Simulation summary

| Crystal | Case | Method | Remark | Mo 3d5/2 core-level binding energy relative to EF (calibrated against one experimental peak) [eV] | Mo 3d5/2 relative binding energy (substrate line set to zero) [eV] | Mo 3d5/2 core-level shift excluding final-state screening, relative to the same line of the substrate [eV] | Final-state contribution to the Mo 3d5/2 core-level shift relative to the substrate peak [eV] |
|---|---|---|---|---|---|---|---|
| Mo(110), with half a layer of O in threefold hollows (2×1) | surface Mo atom (bonded to O and 10 Mo, and to N of the adsorbate; 1.1 Å below the adsorbate-free surface's top heavy atom) beside intact adsorbed pyridine, coverage 0.89 per nm² | r²SCAN ΔSCF on r²SCAN+rVV10 geometries | its lab check passed, but had no case like this | 228.11 | 0.21 | 0.34 | -0.13 |